Calculated properties

compound & space group & case & method & remark & result \\
\hline
AgLi4NBr2 & R-3m & on the lattice of NaLi4NBr2 & HSE & without LO-TO splitting & maximum zone-center phonon frequency (no LO-TO splitting) 677 1/cm \\
CsKNa$_{2}$Te$_{2}$ & P$\bar{3}$m1 & - & HSE & - & calculated band gap E$_{g}$ 2.83 eV \\
kawazulite (Bi$_{2}$Te$_{2}$Se) & - & +1.5% uniaxial strain along [1-100] & rVV10 & - & average volume per atom 34.2 A^3/atom \\
HgSc₂SeTe₃ & P1 & constrained to the HgAl₂SeTe₃ lattice & HSE & - & mean NN distance 2.648 angstrom; mean distance between the scandium site and the 4 closest atoms 2.700 angstrom \\